DFT results

According to RPBE, cubic ScIrSb (111) in F-43m has an E_ads of OH (RPBE) of -1.33 eV.